First-principles data

La6TiRu2N9 (space group Immm), (130) surface
functional: r2SCAN meta-GGA
surface energy γ: 1.19 J/m²